Calculated properties

DFT-r2SCAN run on Al4PAs2Sb (R3m) finished: atomic volume = 23.8 A^3/atom